FeSnPb2O6 in R3 was studied in LDA (remark: doubtful: it relaxed to a cell whose proportions differ from the given one's by over 8%), where its formation energy from the elements equals -1.54 eV atom⁻¹.
NiNbSi in Pnma was studied in PET-OMat-S (machine-learned potential), where its cell volume per atom equals 13.6 Å³ per atom.
Ga substituting for Sn in Ba2ZrSnO6 in Fm-3m (1 in 4) was studied in r2SCAN+rVV10 (remark: doubtful), where its net magnetic moment of the simulation cell (spin only) equals 0.331 μB and its highest spin moment of any atom equals 0.033 μB.
LiO<sub>2</sub>Cl in P4<sub>2</sub>/ncm was studied in PBEsol+D3(BJ), where its CBM effective mass equals 0.95 m_e.
Neutral tantalum on the niobium site (site 1 of 3) in Nb<sub>3</sub>TaHf<sub>4</sub>N<sub>8</sub> in Pm (32-atom host supercell) was studied in r2SCAN+SOC, where its near-Fermi-level density of states (DOS, window half-width ≈ 0.4 eV) equals 0.247 states/eV per atom.
A neutral vacancy on the niobium sublattice (site 3 of 3) in ordered Ta<sub>0.125</sub>Nb<sub>0.875</sub> in I4/mmm (32-atom host supercell) was studied in PBEsol, where its near-Fermi-level density of states (DOS, window half-width ≈ 0.4 eV) equals 1.344 states/eV per atom.
A (001)-oriented surface of Au<sub>2</sub>NiLa<sub>2</sub> in C2/m (thickness t = 10.5 Å) was studied in r²SCAN, where its specific surface energy equals 0.88 J/m2.
CaCs<sub>2</sub>Se<sub>2</sub> in Ibam was studied in LDA, where its CBM effective mass equals 0.29 m_e.
SnInTi<sub>4</sub>C<sub>2</sub> in P-6m2 was studied in PET-MAD-S 1.6 (machine-learned potential), where its B<sub>0</sub> equals 122 GPa.
A film, in (0001) orientation, of W<sub>3</sub>Ti<sub>2</sub> (thickness ≈ 9 Å, indexed as {111} in the underlying cubic cell, Ge substituted for the outermost Ti) was studied in r²SCAN, where its near-Fermi-level density of states (DOS, window half-width ≈ 0.2 eV) equals 0.825 states/eV per atom.
Within HSEsol, a (001)-oriented surface of AgYSe<sub>2</sub> in P-42<sub>1</sub>m (thickness t = 8.6 Å) (remark: doubtful: it includes the strain energy of another functional's geometry) is found to have a specific surface energy of 0.49 J/m2.
A (100)-oriented surface of Y<sub>2</sub>Be<sub>2</sub>SiO<sub>7</sub> in P-42<sub>1</sub>m (thickness t = 3.6 Å) was studied in SevenNet-0 (machine-learned potential), where its specific surface energy equals 1.13 J/m2.
Within r²SCAN, the (110) surface of Sr4ZnIn in P4/mmm (8.4 Å film) is found to have a specific surface energy of 0.48 J/m2.
Within r²SCAN, a (101)-oriented surface of Pd<sub>2</sub>RuSc<sub>3</sub> in P4/mmm (thickness t = 9.2 Å) is found to have a work function Φ of 3.63 eV.
Within r²SCAN, SnPd<sub>4</sub>Ni<sub>2</sub>Sr<sub>2</sub> in C2 is found to have a near-Fermi-level density of states (DOS, window half-width ≈ 0.4 eV) of 0.571 states/eV per atom, a G<sub>Hill</sub> of 27.71 GPa, a polycrystalline Young's modulus (Hill) of 75.82 GPa, an excess enthalpy over a mechanical mixture of C2/m Sr<sub>2</sub>Pd<sub>6</sub>Sn and C2/m Sr<sub>2</sub>Ni<sub>6</sub>Sn of 26.22 meV/atom, a polycrystalline Poisson's ratio ν (Hill average) of 0.368 and a v<sub>L</sub> (polycrystal) of 4.047 km s⁻¹.
Within PBEsol, a (010)-oriented surface of NiFeB<sub>2</sub> in P2<sub>1</sub>/m (thickness t = 7.5 Å) is found to have a magnetic moment per atom of 0.07 μB/atom.
Within PET-OMat-S (machine-learned potential), Co4RhNiAl6 in Imm2 is found to have a G<sub>Hill</sub> of 76.21 GPa, a polycrystalline Young's modulus (Hill) of 199.1 GPa, a highest zone-center phonon frequency of the computed cell of 380.6 1/cm, an excess enthalpy over a mechanical mixture of Immm Rh<sub>5</sub>NiAl<sub>6</sub> and Immm Co<sub>5</sub>NiAl<sub>6</sub> of 10.95 meV/atom, a polycrystalline Poisson's ratio ν (Hill average) of 0.306 and a v<sub>L</sub> (polycrystal) of 6.515 km s⁻¹.
Within MS-B86bl, a (10-10)-oriented surface of Cu<sub>2</sub>ScMg in P6<sub>3</sub>/mmc (thickness t = 3.8 Å) (remark: doubtful: it includes the strain energy of another functional's geometry) is found to have a specific surface energy of 1.59 J/m2.
A gold dopant on a platinum site in BiInPt<sub>2</sub>Ti<sub>2</sub> in Fdd2 (site fraction 1/8) was studied in LDA (remark: doubtful: the moment doesn't fit the electron count, so bands are partly filled on this k-mesh), where its net magnetic moment of the simulation cell (spin only) equals 0.503 μB and its highest spin moment of any atom equals 0.184 μB.
The (110) surface of Co4AgAl5 in P4/mmm (8.0 Å film) was studied in PBEsol, where its specific surface energy equals 2.09 J/m2.
Within PBEsol, neutral copper on the aluminum site in AlCu<sub>7</sub> in Fm-3m (Cu-rich case, periodic cell with 32 atoms) is found to have a formation energy of 0.06 eV.
Within r²SCAN, GaRhZr<sub>4</sub> in I422 is found to have a cell volume per atom of 19.9 Å³ per atom.
The (010) surface of RbAgHgSe2 in C2/m (8.8 Å film) was studied in r²SCAN, where its ionization potential (IP) equals 4.42 eV.
IrCuS<sub>2</sub> in P2/m was studied in MACE-MPA-0 (machine-learned potential), where its min. optical phonon freq. at Γ (imag. as negative) equals 64.85 1/cm.